[HSE06] tetragonal ordered HfGeSe0.25S0.75 (I4mm): energy of mixing from HfGeSe and HfGeS in the P4/nmm structure = 10.40 meV/atom